{"compound": "low-density amorphous InGaZnO₄ (5.53 g/cm³)", "system": "Zn atom (bonded to 4 O; 3.30 Å from the defect) at an O vacancy holding two H (charge 0; as two H on metals; the missing O was bonded to 3 In and 1 Ga; nearest metals Ga at 1.9 Å, In at 2.3 Å, In at 2.4 Å, In at 2.8 Å and In at 3.6 Å)", "method": "LAK on r2SCAN geometries", "remark": "such values missed their lab check; a learned potential made the glass; includes a lasting rearrangement of the glass", "quadrupole coupling C_Q of ⁶⁷Zn [MHz]": -21.1}